Computed values

Compound, Symmetry, System, Method, Remark, Result, observed
AuNb2Te4, C2/m, -, r2SCAN+rVV10, -, field gradient Vzz (Au) -11.5 ×10²¹ V/m²; field gradient's asymmetry (Au) 0.55; quadrupole coupling size (Au) 153 MHz; highest NQR line (Au) 80.0 MHz, -
Mo₂V₆Ti, "C2/m, monoclinic", -, r2SCAN meta-GGA, -, universal anisotropy index 1.2, -
gamma-MnP₄, -, -, GW (G0W0 from r2SCAN), -, computed least direct gap 0.90 eV; quasiparticle weight at valence top 0.70; quasiparticle weight at conduction bottom 0.71, "MnP4 (monoclinic 8-layer (8L), C2/c): band gap = 0.28 eV (single crystal, thermal gap, twice the resistivity activation energy, resistivity vs temperature)"
MgPdPtCu, Pmmm, -, r2SCAN meta-GGA, -, field gradient Vzz (Pt) -13.4 ×10²¹ V/m²; field gradient's asymmetry (Pt) 0.75, -
amorphous Ti0.9Al0.1O1.95 on Ga2AsSb, -, -, r2SCAN meta-GGA, a learned potential made the glass; this method failed its lab check, insulator density 3.153 g/cm³; insulator's optical permittivity 4.280, -
Zn₄MgO₅, "P3m1, trigonal", -, r2SCAN meta-GGA, -, "rms displacement at 298 K (Mg, c) 0.086 Å; rms displacement at 298 K (Mg, perpendicular to c) 0.075 Å; rms displacement at 298 K (Zn, c) 0.087 Å; rms displacement at 298 K (Zn, perpendicular to c) 0.085 Å; rms displacement at 298 K (O, c) 0.085 Å; rms displacement at 298 K (O, perpendicular to c) 0.081 Å", -
CrAs₂F, "P1̄, triclinic", -, r2SCAN meta-GGA, -, field gradient Vzz (Cr) 0.87 ×10²¹ V/m²; field gradient's asymmetry (Cr) 0.51; quadrupole coupling size (Cr) 3.16 MHz; highest NQR line (Cr) 1.64 MHz; field gradient Vzz (F) 12.0 ×10²¹ V/m²; field gradient's asymmetry (F) 0.04, -
Mn₂Ag₂GeS₆, "C2/m, monoclinic", -, r2SCAN + SOC, -, "orbital moments (spins along [1 −0.03 −0.91], Mn) -0.002 μB; orbital moments (spins along [1 −0.29 1], Ag) 0.003 μB; orbital moments (spins along [1 −0.29 1], Mn) 0.004 μB", -
tetragonal TaP (001)/cubic RbI (100), -, -, r2SCAN+rVV10, -, shortest distance across 3.52 Å; interface dipole 0.45 eV, -
BaZnF4, Cmc21, "interstitial Zn, in the growth that favours it most", r2SCAN with HSE06 band edges, further charges may be stable, formation energy with Fermi level in mid gap -0.48 eV, -
Ag2CdSnSeS3, Cm, Sb on Sn's site, HSE06 hybrid DFT, -, transition level above valence band (+1/0) 0.93 eV; transition level below conduction band (+1/0) 0.20 eV, -
Ti2Fe2Ir2InGa, P-4m2, -, r2SCAN meta-GGA, -, field gradient Vzz (Ga) 0.00 ×10²¹ V/m², -
VCr₄CuSe₈, "F4̄3m, cubic", -, r2SCAN meta-GGA, -, Curie temperature 361 K; mean field temperature 481 K; Curie Weiss temperature 440 K; spin wave stiffness 234 meV Å²; exchange stiffness 4.5 pJ/m, -
CaY3Ir, P21/m, -, r2SCAN meta-GGA, -, quadrupole coupling size (Ir) 462 MHz; highest NQR line (Ir) 241 MHz, -
KZn₂BO₃Cl₂, "R32, rhombohedral", S_Cl, r2SCAN with HSE06 band edges, -, unpaired electrons (charge +2) 1; unpaired electrons (charge +1) 0.00, -
VFe4Ni3, Immm, -, r2SCAN + SOC, -, magnetic anisotropy constant 0.34 MJ/m³; magnetic anisotropy energy 0.028 meV per magnetic atom; magnetic anisotropy field 0.62 T; magnetic hardness parameter 0.48; bound on the energy product 374 kJ/m³, -